First-principles data

According to HISS, Nb2FeNi9 [P4/mmm, #123] (lattice fixed to that of Zr2FeNi9) has a N(E) within ~0.4 eV of E_F of 0.458 states/eV per atom, an electron spin polarization in an energy window around E_F of 0.27 % and a highest spin moment of any atom of 3.631 μ_B.